{"formula": "BiTbTe", "sg": "P4/nmm", "case": "(101) facet", "xc": "r2SCAN+rVV10", "surface energy [J/m2]": 0.72}
{"formula": "Be2CuP2N5", "sg": "Cmc21", "xc": "DD-r2SCANH with spin-orbit coupling", "excess of the least direct gap over the band gap by DD-r2SCANH [eV]": 0.26}
{"formula": "AlNdCaO4", "sg": "Cmmm", "xc": "HSE06", "remark": "4f levels left out", "theoretical least direct gap [eV]": 4.77, "theoretical band gap with spin-orbit coupling [eV]": 4.76}
{"formula": "InKTe2", "sg": "R3m", "xc": "r2SCAN+rVV10", "energy of formation [eV/atom]": -0.62}
{"formula": "Hf4SiN2", "sg": "Cmcm", "case": "(130) facet", "xc": "r²SCAN", "surface energy [J/m2]": 1.63}
{"formula": "Zn7Hg7GdLiSe8S8", "sg": "Cm", "case": "(201) facet", "xc": "r2SCAN+rVV10", "surface energy [J/m2]": 0.49}
{"formula": "AlNdO3", "sg": "Imma", "case": "(121) facet", "xc": "r²SCAN", "remark": "4f levels left out", "ionization energy [eV]": 6.65}
{"formula": "TiFe3Si2", "sg": "P-3m1", "xc": "r²SCAN", "shear modulus [GPa]": 171, "Young's modulus [GPa]": 419}